the elementary step Ru(dmbd)(CO)3* → Ru(CH3C(CH2)C(CH2)CH2)(CO)3* + H* on NH-precovered Ru(10-15) (5.9 NH/nm²) (1.69 nm² cell, dmbd: 2,3-dimethylbutadiene) was studied in r2SCAN+rVV10//rev-vdW-DF2 (remark: the same calculation in rev-vdW-DF2 missed its lab check on clean surfaces' barriers; the barrier may be far too high, as the path may not begin at the reactant's lowest pose; the layer rearranges into a higher form than its reference, and a lower one may exist; the search may have missed a lower arrangement of the layer; the clean surface was searched harder than the layer; further bonds break past the saddle), where its transition-state energy relative to that on the clean surface, both referenced to the gas phase equals 1.96 eV.